DFT results

1. aminated (001) surface of monoclinic HfO2 with bridging NH2 and OH densities of 3.8 and 3.8 nm⁻², respectively, reaction O-H* + HfCl4 → O-HfCl3* + HCl at a full inhibitor layer of butanethiol (bound by BuSH + NH2* → C4H9S* + NH3; 3.8 per nm²), surface cell area 1.06 nm², p = 10 Pa: transition-state theory on HSE06-D3(BJ)//r2SCAN+rVV10 (remark: not checked against measurements; from a constrained structure, not a true saddle; other bonds change too; the slab has a lower form; the top is only an upper limit; the top may be a constrained point on the way into the layer; with estimated vibrations) log10 of the net rate per site in s⁻¹, ignoring competing reactions (150 °C) -1.7, log10 of the net rate per site in s⁻¹, ignoring competing reactions (250 °C) -1.5, log10 of the net rate per site in s⁻¹, ignoring competing reactions (350 °C) -1.4
2. clean W(110), reaction [C4H9S]* + Ru(tmm)(CO)3 → [C4H9S]Ru(tmm)(CO)2* + CO (Ru(tmm)(CO)3 = tricarbonyl(trimethylenemethane)ruthenium) at a full inhibitor layer of butanethiol (bound by BuSH → C4H9S* + ½ H2; 6.1 per nm²), less one molecule per cell,, surface cell area 1.48 nm², p = 10 Pa: transition-state theory on r2SCAN+rVV10 (remark: not checked against measurements; from a constrained structure, not a true saddle; the reference layer relaxed to a lower form; the separated products may be too high; the top may be a constrained point on the way into the layer; with estimated vibrations) log10 of the net rate per site in s⁻¹, ignoring competing reactions (150 °C) -22.7, log10 of the net rate per site in s⁻¹, ignoring competing reactions (250 °C) -18.7, log10 of the net rate per site in s⁻¹, ignoring competing reactions (350 °C) -15.9
3. amorphous SiO2 with 4.1 OH/nm², reaction C10H23Si* + H2O → C10H24OSi + H* at a full inhibitor layer of (dimethylamino)dimethyl(octyl)silane (bound by SiMe2(nOct)(NMe2) + H* → SiC10H23* + C2H7N; 2.8 per nm²), surface cell area 1.45 nm², p = 10 Pa: transition-state theory on ωB97M-V//r2SCAN+rVV10 (remark: r2SCAN+rVV10 missed its lab check on layers' densities and losses; one patch of a glass that a learned potential made; the reference surface relaxed to a lower form; the slab has a lower form) log10 of the net rate per site in s⁻¹, ignoring competing reactions (150 °C) -11.0, log10 of the net rate per site in s⁻¹, ignoring competing reactions (250 °C) -9.0, log10 of the net rate per site in s⁻¹, ignoring competing reactions (350 °C) -7.6, log10 of the net rate per site in s⁻¹, ignoring competing reactions (450 °C) -6.6